Simulation summary

* GeBi₃SbTe₇ (#156): rev-vdW-DF2 mean atomic volume 34 A^3/atom